the Σ19 (116)[1-10] symmetric tilt grain boundary in fcc Cu was studied in RPBE (remark: not checked against measurements; a lower structure may exist; the work of separation may be too high; may not be converged; the cut leaves faces that lie above the crystal's plain ones; may depend on the cell's size), where its work of separation, W$_{sep}$ equals 2.17 J/m².
the hcp Ru(0001) / 7.2 N atoms per nm² / CsCl-type RuAl(110) junction (listed from the bottom up, matched at 15:8 surface cells, strained by up to 2%, close-packed rows parallel) was studied in DFT (r2SCAN) (remark: this method missed its lab check; an idealized interface; it has moments that may be an artifact; a lower structure may exist), where its W$_{sep}$ at the weakest cut equals 3.15 J/m².